r2SCAN meta-GGA gives graţianite (MnBi2S4) (at a temperature of 300 K) a frequency below which heat is carried in 100 nm grains (50%) of 38 cm-1 and a frequency below which heat is carried in 100 nm grains (90%) of 153 cm-1.

r2SCAN meta-GGA gives Sr2InGaO5 (space group Cmc21) (at 600 K) a frequency below which heat is carried in 100 nm grains (50%) of 83 cm-1 and a frequency below which heat is carried in 100 nm grains (90%) of 213 cm-1.